DFT (r2SCAN) gives KYbN4H8 [C2/c, no. 15] an electrons per atom (filled shells, K 3p) of 6.0, a band centre from the valence band top (filled shells, K 3p) of -12.71 eV, an electrons per atom (filled shells, Yb 5d) of 1.2, a band centre from the valence band top (filled shells, Yb 5d) of -2.65 eV, an electrons per atom (filled shells, Yb 4f) of 13.1 and a band centre from the valence band top (filled shells, Yb 4f) of -1.26 eV. DFT (r2SCAN) predicts that Pd4MgLaSb2 [R-3m, no. 166] has a states at the Fermi level of 0.38 per eV per atom. r²SCAN+rVV10 gives CrPdSe4 [C2/m, no. 12] a mean Bader basin volume (Pd) of 15.5 Å³, a mean Bader basin volume (Cr) of 10.4 Å³ and a mean Bader basin volume (Se) of 24.0 Å³. DFT (r2SCAN) predicts that IrSbTe [P21/c, no. 14] has a mean Bader charge (Ir) of -0.62 e, a mean Bader charge (Sb) of 0.57 e and a mean Bader charge (Te) of 0.05 e.